* rhombohedral FeAl(BO3)2 in R-3, #148, temperature: 300, grain: 20, mass of: Al, mass: 55.9: Boltzmann equation in r²SCAN+U, with Al's mass set to 55.9 mean fractional linewidth ⟨Γ/ω⟩ at T = 300 K from the phonon BTE (r2SCAN+U, one element assigned a different mass) 0.90 %, off-diagonal fraction of the phonon thermal conductivity at 300 K in an r2SCAN+U BTE calculation with the mass of one atomic species changed 2.00 %, relative contribution of four-phonon processes to the scattering of heat-carrying modes at 300 K, from the r²SCAN+U Boltzmann transport equation with the atomic mass of one element modified 3.0 %, phonon mean free path at 50% cumulative lattice thermal conductivity at 300 K (BTE, r2SCAN+U, one element's mass changed) 41.4 nm